DFT results

hydroxylated monoclinic ZrO<sub>2</sub>(-111) surface (4.5 bridging OH/nm²), C atom (bonded to H, C and 2 Co) of intact adsorbed dicobalt hexacarbonyl tert-butylacetylene, coverage 0.75 per nm² by r²SCAN ΔSCF on r²SCAN+rVV10 geometries (remark: its lab check passed, but had no case like this; at best metastable, as a reacted form is lower; less sure, as electrons probably drifted into a level that the hole pulls down) → core-level C 1s binding energy (from the vacuum level of the adsorbate-free surface, calibrated to one measured line) 289.32 eV
α-cristobalite SiO<sub>2</sub> (101) with silanol number α<sub>OH</sub> = 4.9 nm⁻² (single silanols), C atom (in a molecule with no bond to the surface; bonded to 3 H and O; one of 2 alike) of intact adsorbed SiMe2(OMe)2, coverage 0.61 per nm² by r²SCAN ΔSCF on r²SCAN+rVV10 geometries (remark: its lab check passed, but had no case like this) → core-level C 1s binding energy (from the vacuum level of the adsorbate-free surface, calibrated to one measured line) 292.10 eV
bare Pt(111), C atom (in CO; bonded to O, and to 2 Pt of the surface) of the adsorbed product of the step CoCp(CO)2 → Co(C5H5)(CO)* + CO*, coverage 0.94 per nm² by r²SCAN ΔSCF on r²SCAN+rVV10 geometries (remark: its lab check passed, but had no case like this; not fully relaxed in its magnetic state; the product may have lower forms) → core-level C 1s binding energy (from the Fermi level, calibrated to one measured line) 286.07 eV
clean (100)-oriented TiN surface, C atom (bonded to 3 H and F) of intact adsorbed CH3F, coverage 0.86 per nm² by PBEsol ΔSCF on r²SCAN+rVV10 geometries (remark: its lab check passed, but had no case like this; the hole is probably overscreened in this small cell) → core-level C 1s binding energy (from the Fermi level, calibrated to one measured line) 287.87 eV